Simulation summary

## trigonal CaSrSc4O8 (calcium strontium scandium oxide) [P-31m]
r²SCAN results
formation energy per atom: -3.35 eV per atom

## Mg2CdCo4O7 [R3m]
PBEsol results
magnetization M: 0.81 μB per atom

## orthorhombic MgVO3 (magnesium vanadium oxide) [Cmcm]
PBEsol+DMFT results
largest long-lived d-shell local moment in the paramagnetic state: 1.008 μ_B
instantaneous d-shell moment (maximum over sites): 1.584 μ_B

## monoclinic Ag4SnGeSe2Te4 [Cm]
r²SCAN results
formation energy per atom: -0.16 eV per atom

## Ni2Ge2TeSe [P21], on the lattice of Pt2Ge2TeSe
PBEsol results
average DOS within approximately ±0.4 eV of the Fermi level: 0.436 states/eV per atom

## Pb4Sb6S13 [P1], at 0.5 GPa
HISS+SOC results
calculated band gap: 1.68 eV

## Fe4Co2PdNi [Amm2]
HSE06 results
magnetization M: 2.17 μB per atom

## Sr4PdCu3 [Pmm2]
r²SCAN results
formation energy per atom: -0.20 eV per atom

## tetragonal HfSiO4 [I41/amd], +0.5% uniaxial deformation along [001]
GLLB-SC results
hole effective mass (harmonic mean over directions): 2.878 m_e

## cubic intermetallic Mo6RhPd [Pm-3]
r²SCAN results
compression modulus: 269 GPa

## triclinic C20H20S2 [P-1]
rMGGAC results
remark: doubtful
conduction-band effective mass: 2.51 m_e

## rhombohedral Sb2S2Se [R3m]
v2-sregTM results
conduction-band effective mass: 0.38 m_e

## monoclinic PbHg2SeTe2 [Cm]
PBEsol results
calculated band gap: 0.57 eV

## CsK2TlCl4 [P2/m]
TASK results
remark: doubtful
conduction-band effective mass: 1.05 m_e

## tetragonal intermetallic Ir2CoNiAl4 [P4mm]
HSE12 results
volume per atom: 12.6 Å³ per atom

## B2 IrAl [Pm-3m], +3% uniaxial strain along [110]
r²SCAN results
Fermi velocity averaged over the Fermi surface: 3.892 10⁵ m/s
elastic strain energy: 12.67 meV atom⁻¹
uniaxial stress (tension positive): 9.736 GPa